* rhombohedral Sc₄NiRh₂Au (R3̄m): r²SCAN electric field gradient V_zz at Ni 0.99 ×10²¹ V/m², η of the EFG at Ni 0.00, magnitude of C_Q(Ni) 3.87 MHz, Ni NQR frequency ν_NQR (highest line) 1.93 MHz, electric field gradient V_zz at Rh -0.19 ×10²¹ V/m², η of the EFG at Rh 0.00
* RbNaMoO4 (P21/m): r²SCAN electric field gradient V_zz at Rb -5.29 ×10²¹ V/m², η of the EFG at Rb 0.34, magnitude of C_Q(Rb) 17.1 MHz, Rb NQR frequency ν_NQR (highest line) 8.71 MHz, electric field gradient V_zz at Na 0.48 ×10²¹ V/m², η of the EFG at Na 0.49